C7H12N2Cl2 in C2/m | a learned potential, harmonic, on a structure that the potential relaxed and DFT didn't | MLIP-predicted lowest ω_opt(Γ) (< 0 if imaginary): -21 cm^-1 | highest zone-centre mode wavenumber from an ML force field neglecting LO/TO splitting: 3174 cm^-1 | MLIP-predicted frequency of the softest cell-doubling mode (negative for an unstable mode): -38 cm^-1 | wavenumber of the largest imaginary mode from a machine-learned force field (written as negative, 0 if absent): -38 cm^-1 | highest phonon frequency from a machine-learned interatomic potential: 3174 cm^-1
As2Sc2Se2Zr in P2_1/m | PET-MAD, harmonic, on a structure that the potential relaxed and DFT didn't | MLIP-predicted lowest ω_opt(Γ) (< 0 if imaginary): 50 cm^-1 | highest zone-centre mode wavenumber from an ML force field neglecting LO/TO splitting: 276 cm^-1 | MLIP-predicted frequency of the softest cell-doubling mode (negative for an unstable mode): 9 cm^-1 | wavenumber of the largest imaginary mode from a machine-learned force field (written as negative, 0 if absent): 0 cm^-1 | highest phonon frequency from a machine-learned interatomic potential: 280 cm^-1 | MLIP-predicted mean phonon wavenumber: 159 cm^-1
B2MnO4 in I-4 | PET-OMat, harmonic (on a structure that the potential relaxed and DFT didn't) | MLIP-predicted lowest ω_opt(Γ) (< 0 if imaginary): 171 cm^-1 | highest zone-centre mode wavenumber from an ML force field neglecting LO/TO splitting: 958 cm^-1 | MLIP-predicted frequency of the softest cell-doubling mode (negative for an unstable mode): 68 cm^-1 | wavenumber of the largest imaginary mode from a machine-learned force field (written as negative, 0 if absent): 0 cm^-1 | highest phonon frequency from a machine-learned interatomic potential: 1133 cm^-1 | MLIP-predicted mean phonon wavenumber: 570 cm^-1
LaF3 in P63/m | PET-MAD, harmonic, on a structure that the potential relaxed and DFT didn't | MLIP-predicted lowest ω_opt(Γ) (< 0 if imaginary): 113 cm^-1 | highest zone-centre mode wavenumber from an ML force field neglecting LO/TO splitting: 413 cm^-1 | MLIP-predicted frequency of the softest cell-doubling mode (negative for an unstable mode): 33 cm^-1 | wavenumber of the largest imaginary mode from a machine-learned force field (written as negative, 0 if absent): 0 cm^-1 | highest phonon frequency from a machine-learned interatomic potential: 419 cm^-1 | MLIP-predicted mean phonon wavenumber: 227 cm^-1
AgBiBr2O in P4/nmm | PET-MAD, harmonic (on a structure that the potential relaxed and DFT didn't) | MLIP-predicted lowest ω_opt(Γ) (< 0 if imaginary): 25 cm^-1 | highest zone-centre mode wavenumber from an ML force field neglecting LO/TO splitting: 455 cm^-1 | MLIP-predicted frequency of the softest cell-doubling mode (negative for an unstable mode): 10 cm^-1 | wavenumber of the largest imaginary mode from a machine-learned force field (written as negative, 0 if absent): 0 cm^-1 | highest phonon frequency from a machine-learned interatomic potential: 461 cm^-1 | MLIP-predicted mean phonon wavenumber: 137 cm^-1
Cl3GeH in P2_1/c | PET-MAD, harmonic (on a structure that the potential relaxed and DFT didn't) | MLIP-predicted lowest ω_opt(Γ) (< 0 if imaginary): 20 cm^-1 | highest zone-centre mode wavenumber from an ML force field neglecting LO/TO splitting: 2197 cm^-1 | MLIP-predicted frequency of the softest cell-doubling mode (negative for an unstable mode): 3 cm^-1 | highest phonon frequency from a machine-learned interatomic potential: 2197 cm^-1
LiO2V in Cmcm | PET-OMat, harmonic (on a structure that the potential relaxed and DFT didn't) | MLIP-predicted lowest ω_opt(Γ) (< 0 if imaginary): -46 cm^-1 | highest zone-centre mode wavenumber from an ML force field neglecting LO/TO splitting: 633 cm^-1 | MLIP-predicted frequency of the softest cell-doubling mode (negative for an unstable mode): -33 cm^-1 | wavenumber of the largest imaginary mode from a machine-learned force field (written as negative, 0 if absent): -46 cm^-1 | highest phonon frequency from a machine-learned interatomic potential: 638 cm^-1
TlSe-type thallium indium disulfide in I4/mcm, element: Tl | PET-MAD, harmonic (on a structure that the potential relaxed and DFT didn't) | MLIP-predicted lowest ω_opt(Γ) (< 0 if imaginary): -10 cm^-1 | highest zone-centre mode wavenumber from an ML force field neglecting LO/TO splitting: 332 cm^-1 | MLIP-predicted frequency of the softest cell-doubling mode (negative for an unstable mode): -12 cm^-1 | wavenumber of the largest imaginary mode from a machine-learned force field (written as negative, 0 if absent): -12 cm^-1 | highest phonon frequency from a machine-learned interatomic potential: 332 cm^-1
O6PoSr2Tl in P2_1/c | PET-MAD, harmonic (on a structure that the potential relaxed and DFT didn't) | MLIP-predicted lowest ω_opt(Γ) (< 0 if imaginary): 38 cm^-1 | highest zone-centre mode wavenumber from an ML force field neglecting LO/TO splitting: 584 cm^-1 | MLIP-predicted frequency of the softest cell-doubling mode (negative for an unstable mode): 45 cm^-1 | wavenumber of the largest imaginary mode from a machine-learned force field (written as negative, 0 if absent): 0 cm^-1 | highest phonon frequency from a machine-learned interatomic potential: 587 cm^-1 | MLIP-predicted mean phonon wavenumber: 244 cm^-1
Cu2K2S4Th in C2/m, element: K | PET-MAD, harmonic, on a structure that the potential relaxed and DFT didn't | MLIP-predicted lowest ω_opt(Γ) (< 0 if imaginary): 69 cm^-1 | highest zone-centre mode wavenumber from an ML force field neglecting LO/TO splitting: 314 cm^-1 | MLIP-predicted frequency of the softest cell-doubling mode (negative for an unstable mode): 19 cm^-1 | wavenumber of the largest imaginary mode from a machine-learned force field (written as negative, 0 if absent): 0 cm^-1 | highest phonon frequency from a machine-learned interatomic potential: 318 cm^-1 | MLIP-predicted mean phonon wavenumber: 156 cm^-1
C9K in R-3m | PET-OMat, harmonic (on a structure that the potential relaxed and DFT didn't) | MLIP-predicted lowest ω_opt(Γ) (< 0 if imaginary): 71 cm^-1 | highest zone-centre mode wavenumber from an ML force field neglecting LO/TO splitting: 1447 cm^-1 | MLIP-predicted frequency of the softest cell-doubling mode (negative for an unstable mode): -40 cm^-1 | wavenumber of the largest imaginary mode from a machine-learned force field (written as negative, 0 if absent): -40 cm^-1 | highest phonon frequency from a machine-learned interatomic potential: 1472 cm^-1
AgBiTe2 in P63mc | PET-MAD, harmonic (on a structure that the potential relaxed and DFT didn't) | MLIP-predicted lowest ω_opt(Γ) (< 0 if imaginary): -4 cm^-1 | highest zone-centre mode wavenumber from an ML force field neglecting LO/TO splitting: 151 cm^-1 | MLIP-predicted frequency of the softest cell-doubling mode (negative for an unstable mode): 5 cm^-1 | highest phonon frequency from a machine-learned interatomic potential: 151 cm^-1
N5Ti4 in I4/m | a learned potential, harmonic, on a structure that the potential relaxed and DFT didn't | MLIP-predicted lowest ω_opt(Γ) (< 0 if imaginary): 131 cm^-1 | highest zone-centre mode wavenumber from an ML force field neglecting LO/TO splitting: 643 cm^-1 | MLIP-predicted frequency of the softest cell-doubling mode (negative for an unstable mode): 102 cm^-1 | wavenumber of the largest imaginary mode from a machine-learned force field (written as negative, 0 if absent): 0 cm^-1 | highest phonon frequency from a machine-learned interatomic potential: 720 cm^-1 | MLIP-predicted mean phonon wavenumber: 414 cm^-1
C3H3N3Cl4 in C2 | PET-MAD, harmonic (on a structure that the potential relaxed and DFT didn't) | MLIP-predicted lowest ω_opt(Γ) (< 0 if imaginary): 55 cm^-1 | highest zone-centre mode wavenumber from an ML force field neglecting LO/TO splitting: 3173 cm^-1 | MLIP-predicted frequency of the softest cell-doubling mode (negative for an unstable mode): 25 cm^-1 | wavenumber of the largest imaginary mode from a machine-learned force field (written as negative, 0 if absent): 0 cm^-1 | highest phonon frequency from a machine-learned interatomic potential: 3174 cm^-1 | MLIP-predicted mean phonon wavenumber: 801 cm^-1
F8GeTh in Pm | PET-MAD, harmonic, on a structure that the potential relaxed and DFT didn't | MLIP-predicted lowest ω_opt(Γ) (< 0 if imaginary): 46 cm^-1 | highest zone-centre mode wavenumber from an ML force field neglecting LO/TO splitting: 737 cm^-1 | MLIP-predicted frequency of the softest cell-doubling mode (negative for an unstable mode): -50 cm^-1 | wavenumber of the largest imaginary mode from a machine-learned force field (written as negative, 0 if absent): -50 cm^-1 | highest phonon frequency from a machine-learned interatomic potential: 749 cm^-1
CuLuTe2 in P2/m | PET-MAD, harmonic (on a structure that the potential relaxed and DFT didn't) | MLIP-predicted lowest ω_opt(Γ) (< 0 if imaginary): 47 cm^-1 | highest zone-centre mode wavenumber from an ML force field neglecting LO/TO splitting: 176 cm^-1 | MLIP-predicted frequency of the softest cell-doubling mode (negative for an unstable mode): 16 cm^-1 | wavenumber of the largest imaginary mode from a machine-learned force field (written as negative, 0 if absent): 0 cm^-1 | highest phonon frequency from a machine-learned interatomic potential: 187 cm^-1 | MLIP-predicted mean phonon wavenumber: 105 cm^-1
Br5F2Fe3 in C2/m | PET-OMat, harmonic, on a structure that the potential relaxed and DFT didn't | MLIP-predicted lowest ω_opt(Γ) (< 0 if imaginary): -464 cm^-1 | highest zone-centre mode wavenumber from an ML force field neglecting LO/TO splitting: 769 cm^-1
CsF5MgPd in Imma | a learned potential, harmonic, on a structure that the potential relaxed and DFT didn't | MLIP-predicted lowest ω_opt(Γ) (< 0 if imaginary): 22 cm^-1 | highest zone-centre mode wavenumber from an ML force field neglecting LO/TO splitting: 590 cm^-1 | MLIP-predicted frequency of the softest cell-doubling mode (negative for an unstable mode): -10 cm^-1 | wavenumber of the largest imaginary mode from a machine-learned force field (written as negative, 0 if absent): -28 cm^-1 | highest phonon frequency from a machine-learned interatomic potential: 625 cm^-1
thallium bromide in I4_1md | PET-MAD, harmonic (on a structure that the potential relaxed and DFT didn't) | MLIP-predicted lowest ω_opt(Γ) (< 0 if imaginary): 23 cm^-1 | highest zone-centre mode wavenumber from an ML force field neglecting LO/TO splitting: 92 cm^-1 | MLIP-predicted frequency of the softest cell-doubling mode (negative for an unstable mode): -4 cm^-1 | highest phonon frequency from a machine-learned interatomic potential: 121 cm^-1
Lu2SnTe4 in C2/c | PET-MAD, harmonic, on a structure that the potential relaxed and DFT didn't | MLIP-predicted lowest ω_opt(Γ) (< 0 if imaginary): 43 cm^-1 | highest zone-centre mode wavenumber from an ML force field neglecting LO/TO splitting: 143 cm^-1 | MLIP-predicted frequency of the softest cell-doubling mode (negative for an unstable mode): 25 cm^-1 | wavenumber of the largest imaginary mode from a machine-learned force field (written as negative, 0 if absent): 0 cm^-1 | highest phonon frequency from a machine-learned interatomic potential: 156 cm^-1 | MLIP-predicted mean phonon wavenumber: 91 cm^-1
CrKO4P in Pmn2_1 | a learned potential, harmonic, on a structure that the potential relaxed and DFT didn't | MLIP-predicted lowest ω_opt(Γ) (< 0 if imaginary): 82 cm^-1 | highest zone-centre mode wavenumber from an ML force field neglecting LO/TO splitting: 1168 cm^-1 | MLIP-predicted frequency of the softest cell-doubling mode (negative for an unstable mode): 32 cm^-1 | wavenumber of the largest imaginary mode from a machine-learned force field (written as negative, 0 if absent): 0 cm^-1 | highest phonon frequency from a machine-learned interatomic potential: 1184 cm^-1 | MLIP-predicted mean phonon wavenumber: 435 cm^-1
CsOH·2H2O in P4mm | a learned potential, harmonic, on a structure that the potential relaxed and DFT didn't | MLIP-predicted lowest ω_opt(Γ) (< 0 if imaginary): 85 cm^-1 | highest zone-centre mode wavenumber from an ML force field neglecting LO/TO splitting: 3809 cm^-1 | MLIP-predicted frequency of the softest cell-doubling mode (negative for an unstable mode): 41 cm^-1 | wavenumber of the largest imaginary mode from a machine-learned force field (written as negative, 0 if absent): 0 cm^-1 | highest phonon frequency from a machine-learned interatomic potential: 3810 cm^-1 | MLIP-predicted mean phonon wavenumber: 1063 cm^-1
Cd4KP3 in Cmcm | PET-MAD, harmonic (on a structure that the potential relaxed and DFT didn't) | MLIP-predicted lowest ω_opt(Γ) (< 0 if imaginary): 33 cm^-1 | highest zone-centre mode wavenumber from an ML force field neglecting LO/TO splitting: 277 cm^-1 | MLIP-predicted frequency of the softest cell-doubling mode (negative for an unstable mode): 12 cm^-1 | wavenumber of the largest imaginary mode from a machine-learned force field (written as negative, 0 if absent): 0 cm^-1 | highest phonon frequency from a machine-learned interatomic potential: 287 cm^-1 | MLIP-predicted mean phonon wavenumber: 137 cm^-1
BrLaO4Se in C2/m | a learned potential, harmonic, on a structure that the potential relaxed and DFT didn't | MLIP-predicted lowest ω_opt(Γ) (< 0 if imaginary): 51 cm^-1 | highest zone-centre mode wavenumber from an ML force field neglecting LO/TO splitting: 942 cm^-1 | MLIP-predicted frequency of the softest cell-doubling mode (negative for an unstable mode): 10 cm^-1 | wavenumber of the largest imaginary mode from a machine-learned force field (written as negative, 0 if absent): 0 cm^-1 | highest phonon frequency from a machine-learned interatomic potential: 973 cm^-1 | MLIP-predicted mean phonon wavenumber: 337 cm^-1
O4Ta3 in P-1 | PET-MAD, harmonic (on a structure that the potential relaxed and DFT didn't) | MLIP-predicted lowest ω_opt(Γ) (< 0 if imaginary): 99 cm^-1 | highest zone-centre mode wavenumber from an ML force field neglecting LO/TO splitting: 635 cm^-1 | MLIP-predicted frequency of the softest cell-doubling mode (negative for an unstable mode): 32 cm^-1 | wavenumber of the largest imaginary mode from a machine-learned force field (written as negative, 0 if absent): 0 cm^-1 | highest phonon frequency from a machine-learned interatomic potential: 638 cm^-1 | MLIP-predicted mean phonon wavenumber: 308 cm^-1
As4O15V3 in Cm | a learned potential, harmonic, on a structure that the potential relaxed and DFT didn't | MLIP-predicted lowest ω_opt(Γ) (< 0 if imaginary): 92 cm^-1 | highest zone-centre mode wavenumber from an ML force field neglecting LO/TO splitting: 1053 cm^-1 | MLIP-predicted frequency of the softest cell-doubling mode (negative for an unstable mode): 31 cm^-1 | wavenumber of the largest imaginary mode from a machine-learned force field (written as negative, 0 if absent): 0 cm^-1 | highest phonon frequency from a machine-learned interatomic potential: 1068 cm^-1 | MLIP-predicted mean phonon wavenumber: 438 cm^-1
H6LiMn2Re in Fm-3m | PET-OMat, harmonic (on a structure that the potential relaxed and DFT didn't) | MLIP-predicted lowest ω_opt(Γ) (< 0 if imaginary): -595 cm^-1 | highest zone-centre mode wavenumber from an ML force field neglecting LO/TO splitting: 2190 cm^-1 | MLIP-predicted frequency of the softest cell-doubling mode (negative for an unstable mode): -601 cm^-1 | wavenumber of the largest imaginary mode from a machine-learned force field (written as negative, 0 if absent): -601 cm^-1 | highest phonon frequency from a machine-learned interatomic potential: 2190 cm^-1
RbNi3O6 in Cmcm, element: Ni | PET-OMat, harmonic (on a structure that the potential relaxed and DFT didn't) | MLIP-predicted lowest ω_opt(Γ) (< 0 if imaginary): 26 cm^-1 | highest zone-centre mode wavenumber from an ML force field neglecting LO/TO splitting: 634 cm^-1 | MLIP-predicted frequency of the softest cell-doubling mode (negative for an unstable mode): 17 cm^-1 | wavenumber of the largest imaginary mode from a machine-learned force field (written as negative, 0 if absent): 0 cm^-1 | highest phonon frequency from a machine-learned interatomic potential: 634 cm^-1 | MLIP-predicted mean phonon wavenumber: 381 cm^-1
Au2CsKS4 in P4/mnc, element: K | PET-MAD, harmonic, on a structure that the potential relaxed and DFT didn't | MLIP-predicted lowest ω_opt(Γ) (< 0 if imaginary): 23 cm^-1 | highest zone-centre mode wavenumber from an ML force field neglecting LO/TO splitting: 333 cm^-1 | MLIP-predicted frequency of the softest cell-doubling mode (negative for an unstable mode): 19 cm^-1 | wavenumber of the largest imaginary mode from a machine-learned force field (written as negative, 0 if absent): 0 cm^-1 | highest phonon frequency from a machine-learned interatomic potential: 341 cm^-1 | MLIP-predicted mean phonon wavenumber: 167 cm^-1
Hg3Li2S4 in P-1 | PET-MAD, harmonic (on a structure that the potential relaxed and DFT didn't) | MLIP-predicted lowest ω_opt(Γ) (< 0 if imaginary): 29 cm^-1 | highest zone-centre mode wavenumber from an ML force field neglecting LO/TO splitting: 380 cm^-1 | MLIP-predicted frequency of the softest cell-doubling mode (negative for an unstable mode): 14 cm^-1 | wavenumber of the largest imaginary mode from a machine-learned force field (written as negative, 0 if absent): 0 cm^-1 | highest phonon frequency from a machine-learned interatomic potential: 403 cm^-1 | MLIP-predicted mean phonon wavenumber: 189 cm^-1
I2N2NbY in P2_1/m | PET-MAD, harmonic (on a structure that the potential relaxed and DFT didn't) | MLIP-predicted lowest ω_opt(Γ) (< 0 if imaginary): 27 cm^-1 | highest zone-centre mode wavenumber from an ML force field neglecting LO/TO splitting: 819 cm^-1 | MLIP-predicted frequency of the softest cell-doubling mode (negative for an unstable mode): 14 cm^-1 | wavenumber of the largest imaginary mode from a machine-learned force field (written as negative, 0 if absent): 0 cm^-1 | highest phonon frequency from a machine-learned interatomic potential: 822 cm^-1 | MLIP-predicted mean phonon wavenumber: 267 cm^-1
As2FO10Ta3 in C2 | a learned potential, harmonic, on a structure that the potential relaxed and DFT didn't | MLIP-predicted lowest ω_opt(Γ) (< 0 if imaginary): 86 cm^-1 | highest zone-centre mode wavenumber from an ML force field neglecting LO/TO splitting: 908 cm^-1 | MLIP-predicted frequency of the softest cell-doubling mode (negative for an unstable mode): 27 cm^-1 | wavenumber of the largest imaginary mode from a machine-learned force field (written as negative, 0 if absent): 0 cm^-1 | highest phonon frequency from a machine-learned interatomic potential: 937 cm^-1 | MLIP-predicted mean phonon wavenumber: 383 cm^-1